Simulation summary

| compound | symmetry | system | theory | displacement of Ag from the lattice site [Å] |
|---|---|---|---|---|
| ZnInGaO4 | No. 160 | substitutional Ag impurity at the In site, chemically ordered model, uncharged defect, 2 unpaired e⁻ | r2SCAN | 0.01 |